Computed values

With r2SCAN+rVV10//rev-vdW-DF2, we obtain for the reaction CH3C(CH2)NCH* → CH2C(CH2)NCH* + H* on Si-terminated CoSi2(111) (remark: the same calculation in rev-vdW-DF2 missed its lab check) an activation barrier from the adsorbed reactant of 1.15 eV. With r2SCAN+rVV10//rev-vdW-DF2, we obtain for the surface reaction Mo(cyclo[CCHCHCHCHCH])(C6H6)_ads → Mo(C6H6)_ads + cyclo[CCHCHCHCHCH]_ads on Mo(111) (remark: the same calculation in rev-vdW-DF2 missed its lab check) an activation barrier from the adsorbed reactant of 0.11 eV. With RPBE//rev-vdW-DF2, we obtain for Al(N(CH3)3)(ads) → Al(ads) + N(CH3)3(ads) on Ir(111) an activation barrier from the adsorbed reactant of 1.39 eV. With RPBE//rev-vdW-DF2, we obtain for the elementary step cyclo[C(CC)CHCHCCHCH]* → cyclo[C(CC)CCHCCHCH]* + H* on the Ru(10-11) surface an activation barrier from the adsorbed reactant of 0.84 eV. With RPBE//rev-vdW-DF2, we obtain for SiH2I* → SiHI* + H* on the Si/Ti-terminated C54-TiSi2(131) surface (lattice parameters a < b < c) (remark: the barrier may be too low, as DFT didn't follow the whole path) an activation barrier from the adsorbed reactant of 0.51 eV. With r2SCAN+rVV10//rev-vdW-DF2, we obtain for CHCC(ads) → CCC(ads) + H(ads) on the Ni(111) surface (remark: the same calculation in rev-vdW-DF2 missed its lab check) an activation barrier from the adsorbed reactant of 1.14 eV. With rev-vdW-DF2, we obtain for Pt(CH3)* dissociation into Pt* and CH3* on Si-terminated PtSi(011) (b < a < c setting) (remark: this method missed its lab check; the barrier may be too low, as DFT didn't follow the whole path; an earlier saddle may be higher) an activation barrier from the adsorbed reactant of 0.36 eV. Calculations on the CCC_ad → C2_ad + C_ad step on the Ru/Si-terminated RuSi(110) slab (CsCl-type lattice) with r2SCAN+rVV10//rev-vdW-DF2 (remark: the same calculation in rev-vdW-DF2 missed its lab check; the barrier may be too low, as DFT didn't follow the whole path) yield an activation barrier from the adsorbed reactant of 1.90 eV. Calculations on CH2C(C)OH(ads) → CHC(C)OH(ads) + H(ads) on the Rh(211) surface with optB88-vdW//rev-vdW-DF2 (remark: the same calculation in rev-vdW-DF2 missed its lab check) yield an activation barrier from the adsorbed reactant of 0.36 eV. Calculations on *Mo(NH2)Br4 → *Mo(HBr)(NH)Br3 on β-Mo2N(001) (Mo/N termination) with RPBE//rev-vdW-DF2 yield an activation barrier from the adsorbed reactant of 1.73 eV. Calculations on CH3CH(ads) → CH3C(ads) + H(ads) on the W(110) surface with RPBE//rev-vdW-DF2 yield an activation barrier from the adsorbed reactant of 0.00 eV. With optB88-vdW//rev-vdW-DF2, we obtain for the reaction NiCl* → Ni* + Cl* on Al/Ni-terminated NiAl(110) precovered with 6.4 CH per nm² (supercell area of 0.94 nm²) (remark: the same calculation in rev-vdW-DF2 missed its lab check on clean surfaces' barriers; the surface itself rearranges; the layer rearranges into a lower form than its reference; the layer has a lower arrangement that the search missed; counts from the reactant's rearranged layer) an activation barrier from the adsorbed reactant of 0.31 eV. With r2SCAN+rVV10//rev-vdW-DF2, we obtain for the reaction CHCCHCHC* → CCHCHC* + CH* on Si-terminated NbSi2(10-12) (remark: the same calculation in rev-vdW-DF2 missed its lab check; the saddle has no imaginary mode on a rigid slab; the barrier may be too low, as DFT didn't follow the whole path) an activation barrier from the adsorbed reactant of 1.66 eV. With RPBE//rev-vdW-DF2, we obtain for I transfer from adsorbed SiClI2 to the Mo/Si-terminated tetragonal MoSi2(110) surface to give SiClI* and I* (remark: further bonds break past the saddle) an activation barrier from the adsorbed reactant of 0.12 eV. With optB88-vdW//rev-vdW-DF2, we obtain for CH3C(CH2)OH* dissociation to CH3C(CH)OH* + H* on Si-terminated RhSi(011), a MnP-type structure indexed with b < a < c (remark: the same calculation in rev-vdW-DF2 missed its lab check) an activation barrier from the adsorbed reactant of 0.72 eV and an energy of the transition state relative to the gas-phase reactant of -0.39 eV. Calculations on cyclo[C(CH2CH3)(SiH)CHCHCHCH]* decomposition to adsorbed ethylcyclopentadienyl and SiH* over Ni/Si-terminated NiSi(111) with r2SCAN+rVV10//rev-vdW-DF2 (remark: the same calculation in rev-vdW-DF2 missed its lab check; the surface itself rearranges) yield an activation barrier from the adsorbed reactant of 0.59 eV. Calculations on the reaction SiH3SiH2SiH2* → SiH2SiH2* + SiH3* on Si-terminated Mo3Si(110) with optB88-vdW//rev-vdW-DF2 (remark: the same calculation in rev-vdW-DF2 missed its lab check; an adsorbate has partly split) yield an activation barrier from the adsorbed reactant of 0.28 eV. Calculations on the reaction Al(acac)Cl* → AlCl* + acac* on Al/Sc-terminated Al3Sc(111) (acac: acetylacetonate) with r2SCAN+rVV10//rev-vdW-DF2 (remark: the same calculation in rev-vdW-DF2 missed its lab check; DFT didn't follow the whole path) yield an activation barrier from the adsorbed reactant of 0.75 eV. Calculations on Co(CH2CHCH2)(CO)3(a) → Co(CO)3(a) + CH2CHCH2(a), CoAl(110), Al/Co termination with r2SCAN+rVV10//rev-vdW-DF2 (remark: the same calculation in rev-vdW-DF2 missed its lab check; the program warned about an electronic state; the slab's lower magnetic state isn't used) yield an activation barrier from the adsorbed reactant of 0.60 eV and an energy of the transition state relative to the gas-phase reactant of -0.21 eV. With optB88-vdW//rev-vdW-DF2, we obtain for the reaction Cu(dmap)2* → Cu(dmap)* + dmap* on Al-terminated θ-CuAl2(001) precovered with 3.8 CH3 per nm² (1.83 nm² cell, dmap: 1-dimethylamino-2-propoxide) (remark: the same calculation in rev-vdW-DF2 missed its lab check on clean surfaces' barriers; the surface itself rearranges; the layer rearranges into a higher form than its reference, and a lower one may exist; the saddle has no imaginary mode on a rigid slab; the search may have missed a lower arrangement of the layer) an activation barrier from the adsorbed reactant of 0.01 eV. Calculations on C2_ads → 2 C_ads on IrAl(110) (Al/Ir-term.) with r2SCAN+rVV10//rev-vdW-DF2 (remark: the same calculation in rev-vdW-DF2 missed its lab check; the surface itself rearranges; only an estimate, as no saddle converged) yield an activation barrier from the adsorbed reactant of 2.56 eV. Calculations on the reaction CH3CHCHC* → CH2CHCHC* + H* on N/Ti-terminated TiN(100) with r2SCAN+rVV10//rev-vdW-DF2 (remark: the same calculation in rev-vdW-DF2 missed its lab check) yield an activation barrier from the adsorbed reactant of 1.26 eV. Calculations on the dissociation step *CHCHCCHCHC → *CCHCHC + *C2H2 on the (0001) facet of Co with r2SCAN+rVV10//rev-vdW-DF2 (remark: the same calculation in rev-vdW-DF2 missed its lab check; its magnetic state may differ from rev-vdW-DF2's) yield an activation barrier from the adsorbed reactant of 0.93 eV. With RPBE//rev-vdW-DF2, we obtain for the reaction TaCl* → Ta* + Cl* on Si-terminated TaSi2(10-12) an activation barrier from the adsorbed reactant of 1.80 eV.